CsCl-type RuGa was studied in WC (remark: without LO-TO splitting), where its highest phonon wavenumber at q = 0 (without LO–TO splitting) equals 218 1/cm. Within SevenNet-0 (machine-learned potential), orthorhombic Na₂PrTe₂F (space group Cmmm, No. 65) is found to have a Voigt–Reuss–Hill shear modulus of 15.20 GPa, an E_Hill of 38.86 GPa, a ν_VRH of 0.278, a polycrystalline P-wave velocity of 3.519 km s⁻¹, a v_t (polycrystal) of 1.951 km s⁻¹ and a θ_D from the mean sound velocity of 203.9 K. orthorhombic NbW₅ (space group Cmmm, No. 65) (external pressure of 3 GPa) was studied in PBEsol, where its electronic DOS in a window of about ±0.2 eV centered on the Fermi energy equals 0.415 states/eV per atom. Within PBE, tetragonal SrC2 (space group I4/mmm) (-1.5% uniaxial strain along [110]) is found to have a softest optical mode frequency at q = 0 (negative if unstable) of 177.3 1/cm. Within PBEsol, orthorhombic ZrPtSi₂ (space group Pmn2₁, No. 31) (biaxial ε_∥ = +1.5%, (001) plane) is found to have a volume of 16 Å^3/atom. rhombohedral CdZn₂In₂O₆ (space group R3m, No. 160) was studied in SevenNet-0 (machine-learned potential), where its bulk modulus equals 127 GPa. Within r²SCAN, orthorhombic KScZr₂O₆ (space group Pmm2, No. 25) (remark: doubtful) is found to have a reciprocal of the direction-averaged inverse hole effective mass of 1.945 m0. rutile CoF₂ ((001)-plane biaxial strain: +1.6%, cell clamped out of plane) was studied in PBEsol (remark: without LO-TO splitting), where its highest phonon wavenumber at q = 0 (without LO–TO splitting) equals 435 1/cm. Within RPBE, tetragonal NaCuSe (space group P4/nmm, No. 129) (-2.4% [110] uniaxial strain) is found to have a softest optical mode frequency at q = 0 (negative if unstable) of 57.74 1/cm. Within PBEsol, NbW2Mo2 (space group Fmm2) (+1.5% biaxial strain in the (001) plane, other dimensions held) is found to have a nearest-neighbor distance averaged over all atoms of 2.733 Å, a distance from tungsten to the closest atom in its first coordination shell of 2.717 Å and a longest center-to-vertex distance in the W coordination polyhedron of 3.237 Å. Within PBE+D3(BJ), MoSTe (space group P3m1) (+1% biaxial strain in the (0001) plane) is found to have a lattice parameter along the a axis of 3.353 Å, a lattice constant c of 25.62 Å, a ρ_calc of 6.807 g cm⁻³, a nearest-neighbor distance averaged over all atoms of 2.545 Å, a distance from sulfur to the closest atom in its first coordination shell of 2.421 Å and a longest center-to-vertex distance in the S coordination polyhedron of 2.447 Å. orthorhombic Pb₃HfSn₂S₉ (space group Cmmm, No. 65) was studied in PET-MAD-S 1.6 (machine-learned potential), where its volume equals 25 Å^3/atom. orthorhombic Ca₂Cr₂O₅ (space group Pbam, No. 55) (biaxial ε_∥ = -2%, (001) plane) was studied in r²SCAN (remark: not the ground state), where its longest center-to-vertex distance in the O coordination polyhedron equals 1.989 Å and its strain perpendicular to the (001) plane equals 1.470 %. BaSrMn2O6 (space group P-6m2) was studied in PBE0 (remark: not the ground state), where its highest spin moment of any atom equals 2.928 μB. When LiCl (Fm-3m) is measured, the static permittivity is 11 (single crystal, 293 K, at 1 MHz). Within PBEsol, B1 LiCl is found to have a total (electronic + ionic) dielectric constant of 11. trigonal ordered Ga₀.₅Al₀.₅N (space group P3m1, No. 156) was studied in PBE0, where its theoretical band gap E_g equals 4.9 eV. NbSiC2 (space group P3m1) was studied in PBEsol, where its formation energy equals 0.0 eV atom⁻¹. monoclinic ordered Sn₀.₂Si₀.₈ (space group Cm, No. 8) (biaxial ε_∥ = +1.2%, (001) plane) was studied in PBEsol, where its volume equals 23 Å^3/atom. monoclinic KScCd₂F₈ (space group Cm, No. 8) (same cell size and shape as KScZn₂F₈) was studied in optB88-vdW, where its theoretical band gap E_g equals 3.8 eV. hexagonal LuFe₆Ge₃Si₃ (space group P6̄m2, No. 187) (+1.6% [0001] uniaxial strain) was studied in vdW-DF-C09, where its electronic DOS in a window of about ±0.4 eV centered on the Fermi energy equals 0.800 states/eV per atom, its spin polarisation in the vicinity of the Fermi level equals -42.13 % and its highest spin moment of any atom equals 1.280 μB. Within PBE, Ca2FeI6 (space group Fm-3m) (remark: doubtful: it includes the strain energy of another functional's geometry) is found to have a formation energy of -0.8 eV atom⁻¹. Within PBEsol, hexagonal NbCrGe (space group P6̄2m, No. 189) (+4.5% [0001] uniaxial strain) (remark: doubtful) is found to have an electronic DOS in a window of about ±0.2 eV centered on the Fermi energy of 0.633 states/eV per atom. Hf2InC MAX phase (space group P63/mmc) was studied in WC, where its formation energy equals -0.8 eV atom⁻¹. orthorhombic ordered ZnS₀.₂₅Te₀.₇₅ (space group Pmm2, No. 25) was studied in PBEsol, where its formation energy equals -0.5 eV atom⁻¹.